r²SCAN predicts that GaMnRu2 (Fm-3m, #225) (on the lattice of Co2MnGa) (remark: without LO-TO splitting) has a highest-frequency Γ mode without LO–TO splitting of 325 cm-1.
DFT-LDA predicts that Zr2AgAl (P4/mmm) (remark: without LO-TO splitting) has a highest-frequency Γ mode without LO–TO splitting of 306 cm-1.
MACE-MPA-0 (machine-learned potential) gives TiHfCN (Pmm2) (remark: without LO-TO splitting) a highest-frequency Γ mode without LO–TO splitting of 543 cm-1.
GGA-PBEsol predicts that Rh2In3 (P-3m1) (remark: without LO-TO splitting) has a highest-frequency Γ mode without LO–TO splitting of 200 cm-1.